Task: estimate the r²SCAN+rVV10 result for the reaction GeH2(g) → GeH2* (addition to dangling bonds; the Ge atom bridges the two sites) at the two atoms of one dimer (bare Ge and bare Ge) on otherwise Cl-covered Ge(001)-2×1 (2.56 nm² cell).
Answer: smaller of the two new Ge–Ge bond distances in the product structure 2.43 Å and bond length r(Ge–Ge) in the reaction product (longer of two bonds created) 2.43 Å